When RbNaHgF6 [P312] is calculated with optPBE-vdW (remark: doubtful: a missing or small moment may come from starting with too little spin, or none), the calculated band gap is 0.00 eV.
We ran BLYP on the copper niobium oxide CuNbO3 [C2/m] (+2.4% (001) biaxial strain, out-of-plane dimension fixed) and found that its calculated band gap is 1.05 eV. When unstrained CuNbO3 (monoclinic, C2/m) is measured, the band gap is 2.0 eV.
When the Rh-Cu-In-Sn compound Rh3Cu6InSn2 [C2/m] ([010]–[100] shear strain: +1.5%) is calculated with HSE, the calculated band gap is 0.00 eV.
We ran r²SCAN on AsBa4Br2Rh [P2/m] and found that its calculated band gap is 1.15 eV.